formula & case & functional & remark & log10 of the net rate per site in s⁻¹ at 150 °C, for this reaction in the absence of competing ones & log10 of the net rate per site in s⁻¹ at 250 °C, for this reaction in the absence of competing ones & log10 of the net rate per site in s⁻¹ at 350 °C, for this reaction in the absence of competing ones \\
\hline
bare Cu(111) & reaction HfCl4 → HfCl3* + Cl* at a full inhibitor layer of 1,3-diisopropylimidazol-2-ylidene (bound by IiPr → IiPr*; 1.3 per nm²), less one molecule per cell,, 1.48 nm² cell, gas at 10 Pa & transition-state theory on optB88-vdW//r2SCAN+rVV10 & not checked against measurements; the product can fall back, so it assumes a further step that takes 1 s; with estimated vibrations & -1.1 & -2.1 & -3.6 \\
clean TiN(100) & reaction [C8H17S]* + Mo(CO)6 → [C8H17S]Mo(CO)5* + CO at a full inhibitor layer of 1-octanethiol (bound by OctSH → C8H17S* + ½ H2; 5.6 per nm²), 1.78 nm² supercell, gas pressure 10 Pa & transition-state theory on rev-vdW-DF2//r2SCAN+rVV10 & not checked against measurements; from a constrained structure, not a true saddle; the final products' energy is unknown; with estimated vibrations & -115.6 & -93.9 & -79.1 \\